## InSbS3 (C2/m), sheet, 2 layers
HISS results
theoretical lowest direct bandgap: 2.348 eV
harmonic mean of the directional hole effective masses: 0.714 mₑ

## WTi₂CaO₈ (#12)
HSE results
theoretical lowest direct bandgap: 3.722 eV